DFT (r2SCAN) predicts that Sn<sub>2</sub>V<sub>3</sub>W<sub>3</sub> in R32 has a formation energy of 0.04 eV/atom.